Simulation summary

When Mg3Y3CuSi2 in P-62m, hexagonal is calculated with PBEsol, the V/N is 20.6 Å^3/atom.
When MoSiGe in P3212 is calculated with PBEsol (remark: without LO-TO splitting), the highest optical phonon frequency at Γ is 356 cm⁻¹.